[AM05] ScTiNi [No. 189]: average DOS within approximately ±0.4 eV of the Fermi level = 0.922 states/eV per atom
[r2SCAN-L] Ti₅In₃ [No. 65]: average DOS within approximately ±0.4 eV of the Fermi level = 1.215 states/eV per atom